Calculated properties

L21 Ni₂FeAl by TM -> density of states N(E) averaged over approximately E_F ± 0.2 eV 0.911 states/eV per atom, mean magnitude of the group velocity on the Fermi surface 3.054 10⁵ m/s, spin polarization around the Fermi energy -53.04 %, maximum atom-resolved spin moment 2.780 μB
BaLi₄Y₄ [I4/mmm, No. 139] by HSE06 -> density of states N(E) averaged over approximately E_F ± 0.2 eV 0.789 states/eV per atom
Co₅CuAl₄ [P4/mmm, No. 123], under an applied pressure of 5 GPa by PBEsol -> density of states N(E) averaged over approximately E_F ± 0.2 eV 0.666 states/eV per atom, spin polarization around the Fermi energy -34.47 %, maximum atom-resolved spin moment 0.343 μB
Mo₃Rh₄Co [Cmm2, No. 35] by r2SCAN -> density of states N(E) averaged over approximately E_F ± 0.2 eV 1.031 states/eV per atom